Computed values

B3LYP-D4/C-PCM with no outer waters predicts that aqueous-phase [WOF(OH)$_{2}$(H$_{2}$O)$_{2}$] (spin-1/2, in a distorted octahedral environment) has a W-F distance of 1.982 Å, a d(W–O$_{oxo}$) of 1.723 Å, a min. bond length (W-OH) of 1.947 Å, a greatest tungsten–oxygen distance to coordinated OH⁻ of 1.967 Å, a shortest W–OH2 bond length of 2.192 Å and a longest W–O(H2O) bond of 2.369 Å.